Calculated properties

When the exit-channel complex of the gas-phase HfCl4 + SiH2Cl2 → Hf(SiHCl2)Cl3 + HCl silylation (spin multiplicity 1) is calculated with ωB97X-D3(BJ), the Hf-Cl internuclear distance for the bond broken in going from reactants to products is 2.79 Å, the Mayer bond order for the hafnium–chlorine bond that undergoes cleavage in the reaction is 0.34, the H-Si internuclear distance for the bond broken in going from reactants to products is 2.83 Å, the Mayer bond order for the hydrogen–silicon bond that undergoes cleavage in the reaction is 0.00, the d(Hf–Si) for the bond formed by the reaction is 2.67 Å and the MBO of the Hf–Si bond that forms in the reaction is 0.73.

When atomic N_ads on the (0001) face of Ru (elemental ruthenium) (space group #194) (dense-packed B step with triangular microfacets, non-reconstructed (01-19) vicinal with an A-B-A-B step sequence and 10.5 Å mean step spacing, hcp-site N* at the step, bound to 1 Ru_edge and 2 Ru_terrace, one every 8.1 Å of step) is calculated with PBEsol, the z − z(unrelaxed step edge) is 0.96 Å, the lateral offset from the unrelaxed step edge toward the lower terrace is -1.54 Å and the closest N-Ru contact is 1.89 Å.

When Cl on O's site in amorphous In-Ga-Zn oxide (In:Ga:Zn = 1:3:6) (at an O site originally bonded to In at 2.12 Å, Zn at 2.15 Å, In at 2.29 Å, In at 2.41 Å, Fermi level at the conduction band minimum, against ½Cl2 and ½O2) is calculated with HISS (remark: a learned potential made the glass; not checked against measurements; one site in one model), the formation energy in charge state -1 is 0.08 eV.

We ran binary-encounter-Bethe (BEB) theory on Hartree-Fock orbitals with an ωB97M-V threshold on gaseous MoCl2(CO)3 (name: tricarbonyldichloromolybdenum) (remark: not checked against measurements; Hartree-Fock's electronic state may differ from DFT's; a ground state's spin is unsure) and found that its electron-impact total ionization cross section (TICS) at 70 eV is 17.5 Å², its electron-impact total ionization cross section (TICS) at 100 eV is 17.5 Å², its electron-impact total ionization cross section (TICS) at 200 eV is 14.4 Å², its electron-impact total ionization cross section (TICS) at 500 eV is 8.76 Å² and its electron-impact total ionization cross section (TICS) at 1000 eV is 5.38 Å².

When the reaction ZrI4* → ZrI3* + I* on Si-terminated ZrSi2(021) (axes c < a < b) is calculated with optB88-vdW//rev-vdW-DF2 (remark: this method puts whole depositions too far uphill), the reaction energy with each species adsorbed separately is -0.80 eV.

We ran PBEsol on rescaled r2SCAN geometries on H in an interstitial position in Ti (titanium) (space group #194) (lowest-energy site, H referenced to gas-phase H2) and found that its solution energy without ZPE correction is -0.59 eV and its solution energy E_sol with r²SCAN ZPE is -0.55 eV.

When a Zn atom (bonded to 4 O at 1.98 to 2.13 Å) in amorphous In-Zn-O with In:Zn = 1:3 (quenched structure 4, no defects) is calculated with r2SCAN with semicore states (remark: such values missed their lab check; a learned potential made the glass), the ⁶⁷Zn quadrupolar coupling constant C_Q is -18.6 MHz.

We ran PBEsol on a Ru dopant on a Mo site in α-moly disilicide (remark: not checked against measurements) and found that its hydrostatic strain-induced shift in formation energy at ΔV/V = -1.5% is -39 meV, its hydrostatic strain-induced shift in formation energy at ΔV/V = +1.5% is 36 meV, its formation energy shift under -2% in-plane biaxial strain on (001) is -28 meV, its formation energy shift under +2% in-plane biaxial strain on (001) is -15 meV, its change in defect formation energy at -1% strain under uniaxial stress along [100] is -10 meV and its change in defect formation energy at +1% strain under uniaxial stress along [100] is -8 meV.

We ran ωB97M(2)//ωB97M-V on the gas-phase reaction Ti(vinyl)Cl3 → TiHCl3 + C2H2 (remark: not checked against measurements; the saddle lies below the separated products) and found that its one-step enthalpic barrier at 298 K is 177.0 kJ/mol.

When the reaction O-H* + Ru(EtCp)2 → O-Ru(EtCp)* + EtCpH (Ru(EtCp)2 = bis(ethylcyclopentadienyl)ruthenium) at a full inhibitor layer of aniline (bound by aniline + OH* → C6H6N* + H2O; 2.3 per nm²), less one molecule per cell, on hydroxylated m-ZrO2(-111) slab carrying 4.5 bridging OH per nm² (A = 1.33 nm² per cell) is calculated with ωB97M-V//r2SCAN+rVV10 (remark: not checked against measurements; an unconfirmed saddle), the TS energy relative to separated reactants is 1.55 eV, the activation barrier from the adsorbed state is 2.92 eV and the ΔE_TS = E_TS(with inhibitor) − E_TS(without inhibitor), best site on each surface is 0.54 eV.

We ran rev-vdW-DF2 on the reaction IrCp(CO)2* → Ir(CO)2* + (Cp)* on Si-terminated IrSi(011) (axes b < a < c) (remark: this method missed its lab check) and found that its reaction barrier measured from the adsorbed reactant is 0.08 eV and its transition-state energy referenced to the vapor-phase reactant is -2.15 eV.

We ran r2SCAN+rVV10 with PBEsol's Born charges and ε∞ on Ba2TiO4 (dibarium titanate) (space group #63) (remark: this method missed its lab check; functionals disagree over twofold along one direction; functionals give different space groups) and found that its static k value (at 0 K) is 72.3.

We ran LDA on r2SCAN geometries on slip by 1/2[1-10] on (110) in BN (space group F-43m) (remark: not checked against measurements) and found that its unstable stacking-fault energy, relaxed only along the normal is 9015 mJ/m².

We ran rev-vdW-DF2 on r2SCAN+rVV10 geometries on one N2 molecule in hydrogenated amorphous silicon carbonitride (a-SiCN:H, 39 at.% H, Si36N22C28H54 cell) (site of lowest insertion energy in one supercell, nearest atom of the unperturbed glass 3 Å from its center, tightest contact N–H 2.77 Å) (remark: not checked against measurements; the glass is a bond-switching model) and found that its E_sol (vs. free gas, < 0 if bound) is -0.31 eV.

When the MoO(OH) + H → MoO + H2O reaction with all species adsorbed on Mo(110) is calculated with RPBE//rev-vdW-DF2 (remark: this method puts whole depositions too far uphill), the reaction energy with each species adsorbed separately is 1.44 eV.

We ran detailed balance with unit sticking on rev-vdW-DF2 on CH3CH2CH2CH3 adsorbed on Co/Si-terminated CoSi(100) (remark: this method missed its lab check on binding energies) and found that its log10 of the rate constant for desorption in s⁻¹ at 200 °C is 10.1, its log10 of the rate constant for desorption in s⁻¹ at 300 °C is 11.0 and its log10 of the rate constant for desorption in s⁻¹ at 400 °C is 11.7.